Computed values

YCo3O6 in C2/m / r2SCAN / closest Co–O contact distance 1.91 Å / closest Y–O contact distance 2.27 Å
lead ferrocyanide in P-3 / r²SCAN+rVV10 / E_exf per unit area 47.8 meV/Å^2 / energy cost per atom of exfoliating a layer 140 meV/atom / E_exf (unrelaxed layer) 73.6 meV/Å^2 / single-layer ionisation potential 4.75 eV
pyrochlore-type scandium disilicate, Mg_Sc / r²SCAN with HSE06 band edges (remark: further charges may be stable) / spectral width of the emission at T = 300 K (e⁻ capture, initial q = 0) 0.76 eV
Ir4Ge5 in P-4c2, (001) surface, IrGe2 termination above Ir and, on the other side, Ir termination above 2 Ge / r2SCAN / average surface energy of the two slab faces 1.97 J/m2 / mean surface stress (fxx + fyy)/2 (tension positive) -0.4 N/m
Sm2Zn6Ge3 in P-62m, (10-10) surface, half a plane of Zn2Ge termination above Zn / r2SCAN / displacement of surface germanium atoms away from the middle of the slab 0.32 Å
CaMg3GeN4 in Cm, V_N, crystallographic site 2a located at 0.73, 0, 0.33 / r²SCAN with HSE06 band edges (remark: further charges may be stable) / spectral width of the emission at T = 300 K (e⁻ capture, initial q = +2) 0.55 eV
TlOsOBr4 in C2/m / r²SCAN+rVV10 / calculated energy gap including spin-orbit interaction 0.00 eV
AlB2-type yttrium disilicide, Si vacancy hopping, path: the easiest / r²SCAN on a learned potential's paths / migration energy barrier 0.25 eV
Ag3Sn2Ge3P6 in I-43m, (211) surface, Ag termination above 2 Sn, P, 2 P and Ge2P4, from the bulk band edges / r2SCAN / CBM depth below vacuum 4.83 eV
Ti5In2Sn in I4/mmm, (001) surface, ending in 2 In over 2 Ti and, on the other side, ending in 2 Ti over TiSn / r2SCAN / average surface energy of the two slab faces 1.80 J/m2 / mean surface stress (fxx + fyy)/2 (tension positive) 1.3 N/m
ScSe5 in Cmcm, (010) surface, 2 Se termination above ScSe / r²SCAN+rVV10 / E_surf 0.15 J/m2
Y2CoRu3 in R-3m, (0001) surface, Co termination above Y / r2SCAN / WF 3.36 eV
Zn3BeS4 in I-42m, V_Be / r²SCAN with HSE06 band edges (remark: further charges may be stable) / ε(+2/0) − Ev 0.50 eV / Ec − ε(+2/0) 3.50 eV / ε(−1/−2) − Ev 1.38 eV / Ec − ε(−1/−2) 2.62 eV
half-Heusler hafnium nickel tin, Sb_Sn, at the defect's most favorable μ limit / r²SCAN with HSE06 band edges (remark: further charges may be stable; Its formation energy is below zero at every Fermi level, so either the crystal takes up this defect in bulk, or a competing phase that would limit it isn't listed) / ΔHf (EF = E_VBM + Eg/2) -0.58 eV
strontium hafnate in Pnma, (010) surface, SrO termination above O, from the bulk band edges / r2SCAN / E_vac − E_VBM 4.37 eV
Zn2Si2SbAs3 in C2, C_Sb, at the defect's most favorable μ limit / r²SCAN with HSE06 band edges / ΔHf (EF = E_VBM + Eg/2) 1.86 eV